Calculated properties

We ran PBE on a sheet of PtSe2 and found that its electron affinity is 4.36 eV.
We ran LDA on trigonal TaSn₂S₄Se₂ in No. 164 and found that its density of states within about 0.2 eV of the Fermi energy is 0.257 states/eV per atom.